Computed values

At the r2SCAN level, Hf4Ru7Ge6 in #229 (remark: metallic, and in good metals electrons carry most of the heat) shows a ratio of bulk modulus to shear modulus of 1.75, a longitudinal speed of sound of 5.65 km s⁻¹, a shear sound velocity of 3.21 km s⁻¹, an average acoustic velocity of 3.57 km s⁻¹, a T_Debye of 425 K and a lower limit of lattice thermal conductivity of 1.1 W m-1 K-1.
At the r2SCAN level, Y2RuGeSi in #12 (remark: metallic, and in good metals electrons carry most of the heat) shows a ratio of bulk modulus to shear modulus of 1.66, a longitudinal speed of sound of 5.50 km s⁻¹, a shear sound velocity of 3.18 km s⁻¹, an average acoustic velocity of 3.53 km s⁻¹, a T_Debye of 387 K and a lower limit of lattice thermal conductivity of 0.89 W m-1 K-1.
At the r2SCAN level, Hf6MnZn5 in #71 (remark: metallic, and in good metals electrons carry most of the heat) shows a ratio of bulk modulus to shear modulus of 2.16, a longitudinal speed of sound of 4.30 km s⁻¹, a shear sound velocity of 2.30 km s⁻¹, an average acoustic velocity of 2.57 km s⁻¹, a T_Debye of 296 K and a lower limit of lattice thermal conductivity of 0.74 W m-1 K-1.
At the r2SCAN level, Ni6ZnIn in P4/mmm (remark: metallic, and in good metals electrons carry most of the heat) shows a ratio of bulk modulus to shear modulus of 2.46, a longitudinal speed of sound of 5.49 km s⁻¹, a shear sound velocity of 2.82 km s⁻¹, an average acoustic velocity of 3.16 km s⁻¹, a T_Debye of 412 K and a lower limit of lattice thermal conductivity of 1.2 W m-1 K-1.